formula  system  functional  remark  activation barrier relative to the adsorbed state [eV]  ETS − E(separated reactants) [eV]  activation energy of the reverse reaction starting from the adsorbed products [eV]  overall kinetic barrier for reaction and desorption (largest cumulative climb between any state and a later one) [eV]
hydrogen-covered GaN(000-1)  reaction Zn(C2H5)2(g) + H* → ZnC2H5* + C2H6(g) (exchange with a surface group; the molecule's C atom bonds to the surface group's H atom, and the rest of the molecule stays on the surface) at a surface N atom, θ_H = 0.75 ML, cell area 1.05 nm²  r2SCAN+rVV10  not checked against measurements  1.08  -0.16  1.05  1.08